Formula & System & Method & Remark & Lower limit of log10 of the uptake-rate ratio Cu(111)/HfO2 at 150 °C & Lower limit of log10 of the uptake-rate ratio Cu(111)/HfO2 at 250 °C & Lower limit of log10 of the uptake-rate ratio Cu(111)/HfO2 at 350 °C & Upper bound for the uptake rate on Cu(111) relative to that on HfO2, as log10, at 150 °C & Upper bound for the uptake rate on Cu(111) relative to that on HfO2, as log10, at 250 °C & Upper bound for the uptake rate on Cu(111) relative to that on HfO2, as log10, at 350 °C \\
\hline
clean (111) surface of copper in comparison with amorphous HfO2 bearing 6.7 OH per square nanometer & initial uptake of methoxo(methyl)bis(methylcyclopentadienyl)hafnium with no inhibitor, precursor partial pressure 10 Pa & transition-state theory on r2SCAN+rVV10 (no better than guessing on published processes) & this method missed its lab check on sticking probabilities; first steps on ideal surfaces, not a film's selectivity; one patch of a glass that a learned potential made; the limits are for a further step that takes 1 s or no time; this approach missed its lab check on selectivity; uptake on Cu(111) may be too high; uptake on HfO2 may be too low & -5.3 & -3.3 & -2.9 & 1.2 & 1.7 & 1.4 \\